r2SCAN run on SnZnCu₂Se₄ (I-42m), (110) in-plane biaxial strain of +1% finished: softest optical mode frequency at q = 0 (negative if unstable) = 60.36 1/cm
r2SCAN run on Sr2TaNbF14 (Pm) finished: density = 5.041 g/cm^3, average distance from each atom to its closest neighbor = 2.013 Å, unit-cell parameter a = 4.873 Å, unit cell dimension b = 7.216 Å, lattice constant c = 6.717 Å, β (conventional cell) = 94.32 deg
HSE12s run on Rh₃Ca₂As (R-3m), (0001) in-plane biaxial strain of +1% finished: atomic volume = 18 Å3/atom
AM05 run on NbZr₃N₄ (Pmm2) (remark: doubtful: it includes the strain energy of another functional's geometry) finished: E_f = -1.9 eV per atom
TM run on L12 Rh₃Ta (Pm-3m), -2.4% strain applied along the [001] axis finished: density of electronic states g(E) within roughly 0.2 eV on either side of the Fermi level = 0.506 states/eV per atom, Fermi-surface average of v_F = 5.350 10⁵ m/s, strain energy = 8.947 meV atom⁻¹, longitudinal stress in uniaxial tension (+) or compression (−) = -8.062 GPa
r2SCAN run on In₃TeSeS (P3m1) finished: E_f = -0.5 eV per atom
PBEsol run on LuY₃B₄ (Cm) finished: atomic volume = 17 Å3/atom
PBEsol run on TiPdCu (I4mm) finished: bulk modulus B_0 = 175 GPa
PBEsol run on MgRbSb (P4/nmm) finished: bulk modulus B_0 = 22 GPa
LDA run on NiCrSe₂ (P-31m) (remark: not the ground state) finished: density of electronic states g(E) within roughly 0.4 eV on either side of the Fermi level = 0.871 states/eV per atom, spin polarisation near the Fermi level = -7.19 %, maximum local spin moment = 2.305 μB
PET-OMat-S+D3(BJ) (machine-learned potential) run on Mo₃SSe₄Te (Cm) finished: G_VRH = 33.32 GPa, VRH-averaged elastic modulus E = 82.35 GPa, VRH Poisson's ratio = 0.236
SevenNet-l3i5 (machine-learned potential) run on AgBaSbSe₃ (P2₁/m) finished: atomic volume = 29 Å3/atom
r²SCAN+SOC run on Sn₂InAu₂Sb (P-4m2) finished: calculated energy band gap = 0.0 eV
HSE06+D3 run on antimonselite (Sb₂Se₃), (100) in-plane biaxial strain of -1% finished: first-shell Se bond distance (max.) = 2.772 Å, strain component in the direction normal to (100) = 1.121 %
r²SCAN-L run on Ni2AuGa (P4/mmm), +2.4% biaxial strain in the (001) plane, other dimensions held finished: density of electronic states g(E) within roughly 0.2 eV on either side of the Fermi level = 0.453 states/eV per atom, Fermi-surface average of v_F = 2.273 10⁵ m/s, strain energy = 14.26 meV atom⁻¹, average in-plane normal stress (+ tensile, − compressive) = 7.318 GPa
SG4 run on Bi₂La₃Se (Immm) finished: atomic volume = 32 Å3/atom